First-principles data

Ca-Pd-Ga compound Ca2Pd5Ga4 [Fmmm] / r2SCAN / calculated VBM–CBM gap 0.00 eV
BaO3 [Aea2] / GW (G₀W₀@r²SCAN) / calculated VBM–CBM gap 5.63 eV
BaZr2O5 [C2/m] / HSE06 / calculated VBM–CBM gap 4.66 eV
PaTcO5 (protactinium technetium oxide) [C2/c] / HSE06 / calculated VBM–CBM gap 0.54 eV
Y2S3 (yttrium sulfide) [R-3c] / HSE06 / calculated VBM–CBM gap 3.43 eV; vs observed: Y2S3 (monoclinic, P21/m): band gap 2.58 eV
W-Cr-Ru-Pt compound WCrRuPt [Pmmm] / r2SCAN / calculated VBM–CBM gap 0.00 eV
CsCuMn2Cl8 [P-3] / HSE06 / calculated VBM–CBM gap 0.82 eV
TlIn2PaSe4 (thallium indium protactinium selenide) [P2/m] / HSE06 / calculated VBM–CBM gap 0.00 eV
TlFeUSe3 (thallium iron uranium selenide) [Cmcm] / HSE06 / calculated VBM–CBM gap 0.00 eV
Y-Rh-Sn compound Y2Rh2Sn [C2/c] / HSE06 / calculated VBM–CBM gap 0.00 eV
Zn2Co3O8 [P-1] / HSE06 / calculated VBM–CBM gap 2.15 eV
SrICl [P21/m] / HSE06 / calculated VBM–CBM gap 5.36 eV